crystal & space group & case & theory & remark & result & measured \\
\hline
Fe2Co4ZnSi & R-3m & - & PBE & - & largest local spin magnetic moment μ$_{spin}$ 2.865 μB & - \\
monoclinic ordered RuGe$_{0.5}$Si$_{0.5}$ & #4 & +1.6% uniaxial deformation along [001] & PBEsol & - & volume per atom 13.6 Å³ per atom & - \\
Mg2ZnO3 & Immm & +2% biaxial strain in the (010) plane, other dimensions held & PBE & without LO-TO splitting & ω$_{max}$(Γ) 454 cm^-1 & - \\
monoclinic Mo$_2$W$_3$HfN$_6$ & #12 & - & PBE & - & minimum first-shell coordination distance d$_{min}$ of Mo 2.169 angstrom; maximum first-shell bond length around molybdenum 2.276 angstrom & - \\
TaNb2C3 & P-3m1 & - & PET-OMAD-S (machine-learned potential) & - & c$_{44}$ 179.1 GPa; ν$_{VRH}$ 0.286; longitudinal sound velocity v$_l$ (polycrystalline) 6.804 km s⁻¹; transverse elastic wave velocity in the polycrystal 3.725 km s⁻¹; elastic Debye temperature θ$_D$ 556.0 K & - \\
orthorhombic CrAgNaO$_3$ & #70 & - & PBE+U & - & net spin moment 0.00 μB/atom & - \\
trigonal TiHf$_5$C$_2$N$_4$ & #164 & - & MACE-MPA-0 (machine-learned potential) & without LO-TO splitting & ω$_{max}$(Γ) 612 cm^-1 & - \\
L12 YAl3 & Pm-3m & - & LDA & - & volume per atom 18.4 Å³ per atom & - \\
gamma-TaNO & - & +0.8% uniaxial deformation along [100] & MACE-MPA-0 (machine-learned potential) & - & E$_{strain}$ 0.624 meV/atom; applied uniaxial stress (σ > 0 for tension) 1.780 GPa & - \\
WMo3S8 & Pmm2 & - & GFN1-xTB (tight binding) & doubtful: it relaxed to a cell whose proportions differ from the given one's by over 8% & hole conductivity effective mass (directional harmonic mean) 0.943 m₀; modulus of rigidity (Hill average) 27.85 GPa; aggregate Young's modulus Y (VRH) 71.65 GPa; ν$_{VRH}$ 0.286 & - \\
beta-HgS & F-43m & - & r2SCAN+D3(BJ) & - & total energy with respect to the P63mc structure (form 1) -1.77 meV/atom & - \\
SnNb$_2$C MAX phase & #194 & - & PBEsol & - & bulk elastic modulus 177 GPa & bulk modulus 180 GPa (MAX phase) \\
Nb5N6 & P63/mcm & -1.5% biaxial strain in the (10-10) plane & revPBE & - & density of states N(E) averaged over approximately E$_F$ ± 0.4 eV 0.283 states/eV per atom & - \\
monoclinic SnHfS$_4$ & #10 & - & LDA & doubtful: it includes the strain energy of another functional's geometry & formation energy per atom -1.05 eV/atom & - \\
orthorhombic ordered In$_{0.75}$Al$_{0.25}$N & #25 & - & RPBE & - & volume per atom 15.0 Å³ per atom & - \\
orthorhombic SnTiPb$_2$O$_6$ & #25 & (100) biaxial strain, ε = +1.5% & r²SCAN & - & computed bandgap 2.24 eV & - \\